Calculated properties

Be<sub>3</sub>Hg<sub>5</sub>S<sub>6</sub>Se<sub>2</sub> (space group P3m1) | r2SCAN meta-GGA | formation energy: -0.44 eV/atom
BaSb (space group C2/m) | DFT (PBEsol) | formation energy: -0.97 eV/atom
GaAlB2P4 (space group Pm), -1.6% biaxial strain in the (100) plane | DFT-LDA | energy relative to the unstrained cell: 7.121 meV/atom | mean in-plane stress, positive in tension: -4.731 GPa
AuCs<sub>5</sub>S<sub>2</sub>Se (space group P4/mmm) | r2SCAN+D4 | mean electronic relative permittivity: 3.124 | long-wavelength refractive index (mean over directions): 1.768
Fe<sub>2</sub>HfPd<sub>9</sub> (space group P-3m1) | MACE-MPA-0 (machine-learned potential) (remark: not the ground state) | transverse speed of sound in a polycrystal: 2.596 km/s | elastic Debye temperature: 347.3 K
CaLi<sub>2</sub>Na<sub>2</sub>P<sub>2</sub> (space group R-3m), -1.6% uniaxial strain parallel to [1-100] | DFT (PBEsol) (remark: doubtful) | mean electronic relative permittivity: 7.804 | long-wavelength refractive index (mean over directions): 2.794
Au2AgZn (space group P4/mmm) | r2SCAN meta-GGA | volume: 16.5 Å³/atom
CCrV (space group P3m1) | HSE06 hybrid DFT | formation energy: -0.01 eV/atom
In<sub>2</sub>MgO<sub>6</sub>Ti (space group R3) | MACE-MPA-0 (machine-learned potential) | bulk modulus: 146 GPa
Cr3MnAl2 (space group P4mm) | rSCAN | volume: 12.0 Å³/atom
AgInSn2 (space group P4/mmm) | DFT (PBEsol) | bulk modulus: 56 GPa
AsMo<sub>6</sub>Si (space group Pm-3) | PET-MAD-S 1.6 (machine-learned potential) | shear modulus (Hill average): 127.0 GPa | Young's modulus (Hill average): 319.0 GPa | elastic constant C11: 453.2 GPa | elastic constant C12: 99.89 GPa | elastic constant C44: 101.6 GPa | Poisson's ratio (Hill average): 0.256